DFT results

Compound, Space group, Theory, Result
Ni12Zn3Al, P4/mmm, DFT (r2SCAN), "electrons per atom (filled shells, Ni 3d) 8.9; band centre from the Fermi level (filled shells, Ni 3d) -1.91 eV; electrons per atom (filled shells, Zn 3d) 10; band centre from the Fermi level (filled shells, Zn 3d) -7.26 eV; electrons per atom (filled shells, Al 3p) 2.5; band centre from the Fermi level (filled shells, Al 3p) -4.31 eV"
orthorhombic Nb12Sn3V, No. 47, DFT (r2SCAN), "electrons per atom (filled shells, Nb 4d) 4.3; band centre from the Fermi level (filled shells, Nb 4d) -1.82 eV; electrons per atom (filled shells, V 3d) 3.7; band centre from the Fermi level (filled shells, V 3d) -1.29 eV; electrons per atom (filled shells, Sn 5s) 1.2; band centre from the Fermi level (filled shells, Sn 5s) -8.40 eV"
rhombohedral Ba12In7Mg, No. 148, DFT (r2SCAN), "electrons per atom (filled shells, Ba 5p) 6.0; band centre from the Fermi level (filled shells, Ba 5p) -14.54 eV; electrons per atom (filled shells, In 5s) 1.6; band centre from the Fermi level (filled shells, In 5s) -4.97 eV; electrons per atom (filled shells, In 5p) 3.1; band centre from the Fermi level (filled shells, In 5p) -1.13 eV"
tetragonal ordered SrPt2In0.5Al1.5, No. 115, DFT (r2SCAN), "electrons per atom (filled shells, Pt 5d) 9.2; band centre from the Fermi level (filled shells, Pt 5d) -3.57 eV; electrons per atom (filled shells, In 5s) 1.2; band centre from the Fermi level (filled shells, In 5s) -5.99 eV; electrons per atom (filled shells, In 5p) 2.2; band centre from the Fermi level (filled shells, In 5p) -3.40 eV"
Cs2NaYbI6, Fm-3m, r2SCAN+rVV10, "electrons per atom (filled shells, Cs 5p) 6.0; band centre from the Fermi level (filled shells, Cs 5p) -7.49 eV; electrons per atom (filled shells, Yb 5d) 2.1; electrons per atom (filled shells, Yb 4f) 13.3; band centre from the Fermi level (filled shells, Yb 4f) -1.53 eV; electrons per atom (filled shells, I 5p) 5.5"
V3Mo2B6, Cmmm, DFT (r2SCAN), "electrons per atom (filled shells, V 3d) 3.9; band centre from the Fermi level (filled shells, V 3d) -2.88 eV; electrons per atom (filled shells, Mo 4d) 5.2; band centre from the Fermi level (filled shells, Mo 4d) -3.81 eV; electrons per atom (filled shells, B 2p) 2.5; band centre from the Fermi level (filled shells, B 2p) -5.47 eV"
Y2PtCu3, Pmm2, DFT (r2SCAN), "electrons per atom (filled shells, Y 4d) 2.1; band centre from the Fermi level (filled shells, Y 4d) -2.67 eV; electrons per atom (filled shells, Pt 5d) 9.1; band centre from the Fermi level (filled shells, Pt 5d) -3.53 eV; electrons per atom (filled shells, Cu 3d) 9.7; band centre from the Fermi level (filled shells, Cu 3d) -3.12 eV"
orthorhombic AuGaLa, No. 62, DFT (r2SCAN), "electrons per atom (filled shells, Ga 4s) 1.3; band centre from the Fermi level (filled shells, Ga 4s) -6.16 eV; electrons per atom (filled shells, Ga 4p) 2.3; band centre from the Fermi level (filled shells, Ga 4p) -2.04 eV"
TiVMo2, F-43m, DFT (r2SCAN), "electrons per atom (filled shells, Ti 3d) 2.9; band centre from the Fermi level (filled shells, Ti 3d) -1.63 eV; electrons per atom (filled shells, V 3d) 3.8; band centre from the Fermi level (filled shells, V 3d) -1.56 eV; electrons per atom (filled shells, Mo 4d) 5.3; band centre from the Fermi level (filled shells, Mo 4d) -2.25 eV"
tetragonal Ag4Ca3Y, No. 123, DFT (r2SCAN), "electrons per atom (filled shells, Y 4d) 2.3; band centre from the Fermi level (filled shells, Y 4d) -1.89 eV; electrons per atom (filled shells, Ag 4d) 9.9; band centre from the Fermi level (filled shells, Ag 4d) -5.10 eV"
triclinic CuO8W2Zn, No. 1, r2SCAN+U, "electrons per atom (filled shells, O 2p) 4.9; band centre from the valence band top (filled shells, O 2p) -2.86 eV"
ZrMoCr, Imma, DFT (r2SCAN), "electrons per atom (filled shells, Zr 4d) 3.0; band centre from the Fermi level (filled shells, Zr 4d) -1.62 eV; electrons per atom (filled shells, Mo 4d) 5.4; band centre from the Fermi level (filled shells, Mo 4d) -2.10 eV; electrons per atom (filled shells, Cr 3d) 5.0; band centre from the Fermi level (filled shells, Cr 3d) -1.83 eV"
tetragonal Ge2HoPd2, No. 139, DFT (r2SCAN), "electrons per atom (filled shells, Ge 4p) 2.9; band centre from the Fermi level (filled shells, Ge 4p) -3.62 eV"
MnZrSnO6, P42nm, r2SCAN+U, "electrons per atom (filled shells, Mn 3d) 4.7; band centre from the valence band top (filled shells, Mn 3d) -4.15 eV; electrons per atom (filled shells, Zr 4d) 1.7; band centre from the valence band top (filled shells, Zr 4d) -3.53 eV; electrons per atom (filled shells, Sn 5s) 0.6; band centre from the valence band top (filled shells, Sn 5s) -6.80 eV"
rhombohedral CuGa2LaPd4, No. 166, DFT (r2SCAN), "electrons per atom (filled shells, Cu 3d) 9.8; band centre from the Fermi level (filled shells, Cu 3d) -2.61 eV; electrons per atom (filled shells, Ga 4s) 1.2; band centre from the Fermi level (filled shells, Ga 4s) -6.98 eV; electrons per atom (filled shells, Ga 4p) 2.2; band centre from the Fermi level (filled shells, Ga 4p) -3.37 eV"
monoclinic CFe2ScSi2Zr, No. 8, DFT (r2SCAN), "electrons per atom (filled shells, Sc 3d) 1.9; band centre from the Fermi level (filled shells, Sc 3d) -2.47 eV; electrons per atom (filled shells, Zr 4d) 3.1; band centre from the Fermi level (filled shells, Zr 4d) -2.82 eV; electrons per atom (filled shells, Fe 3d) 7.0; band centre from the Fermi level (filled shells, Fe 3d) -2.36 eV"
cubic LaRhZn4, No. 216, DFT (r2SCAN), "electrons per atom (filled shells, Zn 3d) 9.9; band centre from the valence band top (filled shells, Zn 3d) -7.91 eV"
tetragonal AgAu2In2Mg5, No. 127, DFT (r2SCAN), "electrons per atom (filled shells, Ag 4d) 9.9; band centre from the Fermi level (filled shells, Ag 4d) -5.60 eV; electrons per atom (filled shells, Au 5d) 9.8; band centre from the Fermi level (filled shells, Au 5d) -5.29 eV; electrons per atom (filled shells, In 5s) 1.5; band centre from the Fermi level (filled shells, In 5s) -5.20 eV"
tetragonal CTi2VZn, No. 123, DFT (r2SCAN), "electrons per atom (filled shells, C 2p) 3.5; band centre from the Fermi level (filled shells, C 2p) -3.89 eV"
hexagonal Ga3IrLa3Si2, No. 189, DFT (r2SCAN), "electrons per atom (filled shells, Ga 4s) 1.1; band centre from the Fermi level (filled shells, Ga 4s) -6.63 eV; electrons per atom (filled shells, Ga 4p) 2.0; band centre from the Fermi level (filled shells, Ga 4p) -3.26 eV; electrons per atom (filled shells, Si 3p) 2.8; band centre from the Fermi level (filled shells, Si 3p) -2.24 eV"
tetragonal Ca2CuRh3Sb4, No. 115, DFT (r2SCAN), "electrons per atom (filled shells, Rh 4d) 8.6; band centre from the Fermi level (filled shells, Rh 4d) -2.61 eV; electrons per atom (filled shells, Cu 3d) 9.8; band centre from the Fermi level (filled shells, Cu 3d) -3.23 eV; electrons per atom (filled shells, Sb 5s) 1.6; band centre from the Fermi level (filled shells, Sb 5s) -10.10 eV"
C10H7ClN4, P-1, r2SCAN+rVV10, "electrons per atom (filled shells, C 2p) 2.7; band centre from the valence band top (filled shells, C 2p) -4.84 eV; electrons per atom (filled shells, H 1s) 0.7; band centre from the valence band top (filled shells, H 1s) -5.52 eV; electrons per atom (filled shells, N 2p) 3.3; band centre from the valence band top (filled shells, N 2p) -4.18 eV"
Tl6Fe3Br14, P1, r2SCAN+U+rVV10, "electrons per atom (filled shells, Tl 6s) 2.0; band centre from the valence band top (filled shells, Tl 6s) -3.47 eV; electrons per atom (filled shells, Tl 6p) 0.9; electrons per atom (filled shells, Fe 3d) 6.0; band centre from the valence band top (filled shells, Fe 3d) -5.29 eV; electrons per atom (filled shells, Br 4p) 5.4"
tetragonal KNpO4Rb, No. 107, r2SCAN+U, "electrons per atom (filled shells, Rb 4p) 5.9; band centre from the valence band top (filled shells, Rb 4p) -9.38 eV; electrons per atom (filled shells, K 3p) 6.0; band centre from the valence band top (filled shells, K 3p) -12.37 eV; electrons per atom (filled shells, Np 6d) 1.7; band centre from the valence band top (filled shells, Np 6d) -3.07 eV"
tetragonal Ag3Al4La2Zn, No. 115, DFT (r2SCAN), "electrons per atom (filled shells, Zn 3d) 9.9; band centre from the Fermi level (filled shells, Zn 3d) -7.35 eV; electrons per atom (filled shells, Al 3p) 2.5; band centre from the Fermi level (filled shells, Al 3p) -2.36 eV"
monoclinic AsCo3Sb5, No. 10, DFT (r2SCAN), "electrons per atom (filled shells, Co 3d) 8.0; band centre from the Fermi level (filled shells, Co 3d) -1.66 eV; electrons per atom (filled shells, Sb 5s) 1.7; band centre from the Fermi level (filled shells, Sb 5s) -9.37 eV; electrons per atom (filled shells, Sb 5p) 3.3; band centre from the Fermi level (filled shells, Sb 5p) -3.32 eV"
rhombohedral Ni3Yb, No. 166, DFT (r2SCAN), "electrons per atom (filled shells, Yb 5d) 2.3; band centre from the Fermi level (filled shells, Yb 5d) -2.93 eV; electrons per atom (filled shells, Yb 4f) 13.6; band centre from the Fermi level (filled shells, Yb 4f) -0.63 eV; electrons per atom (filled shells, Ni 3d) 8.8; band centre from the Fermi level (filled shells, Ni 3d) -1.94 eV"
hexagonal BaRuY3, No. 194, DFT (r2SCAN), "electrons per atom (filled shells, Ba 5p) 5.9; band centre from the Fermi level (filled shells, Ba 5p) -14.06 eV; electrons per atom (filled shells, Y 4d) 2.0; band centre from the Fermi level (filled shells, Y 4d) -1.41 eV; electrons per atom (filled shells, Ru 4d) 7.5; band centre from the Fermi level (filled shells, Ru 4d) -2.26 eV"
triclinic C10H12N2O2, No. 2, r2SCAN+rVV10, "electrons per atom (filled shells, C 2p) 2.8; band centre from the valence band top (filled shells, C 2p) -5.29 eV; electrons per atom (filled shells, H 1s) 0.7; band centre from the valence band top (filled shells, H 1s) -5.92 eV; electrons per atom (filled shells, O 2p) 4.4; band centre from the valence band top (filled shells, O 2p) -4.14 eV"
Gd2IrAl4Ge2, I4/mmm, DFT (r2SCAN), "electrons per atom (filled shells, Gd 5d) 2.3; band centre from the Fermi level (filled shells, Gd 5d) -2.61 eV; electrons per atom (filled shells, Gd 4f) 7.0; band centre from the Fermi level (filled shells, Gd 4f) -5.48 eV; electrons per atom (filled shells, Ir 5d) 8.2; band centre from the Fermi level (filled shells, Ir 5d) -3.90 eV"
NaAg2InF8, I422, DFT (r2SCAN), "electrons per atom (filled shells, Ag 4d) 9.3; band centre from the valence band top (filled shells, Ag 4d) -2.20 eV; electrons per atom (filled shells, In 5s) 0.4; band centre from the valence band top (filled shells, In 5s) -5.73 eV; electrons per atom (filled shells, In 5p) 0.5; band centre from the valence band top (filled shells, In 5p) -4.12 eV"
monoclinic BaSb2, No. 11, r2SCAN+rVV10, "electrons per atom (filled shells, Ba 5p) 6.0; band centre from the Fermi level (filled shells, Ba 5p) -14.06 eV; electrons per atom (filled shells, Sb 5s) 1.8; band centre from the Fermi level (filled shells, Sb 5s) -9.40 eV; electrons per atom (filled shells, Sb 5p) 3.8; band centre from the Fermi level (filled shells, Sb 5p) -2.72 eV"